Simulation summary

Al(N(CH3)2)2(iPr-amd) adsorbed on Al/Co-terminated CoAl(110), iPr-amd: N,N'-diisopropylacetamidinate
functional: rev-vdW-DF2
longest intra-adsorbate C-N bond length: 1.48 Å